Simulation summary

crystal, system, functional, remark, ¹⁷O NMR quadrupolar coupling parameter C_Q [MHz]
amorphous In-Ga-Zn oxide (In:Ga:Zn = 1:4:1), "O atom (bonded to 3 Ga; 2.78 Å from the defect) at an O vacancy (charge 0; the missing O was bonded to 2 Ga and 1 Zn; nearest metals Zn at 1.3 Å, Ga at 1.5 Å, Ga at 2.9 Å, Ga at 3.2 Å and Ga at 3.3 Å)", HSE06 on r2SCAN geometries, such values missed their lab check; a learned potential made the glass, 6.21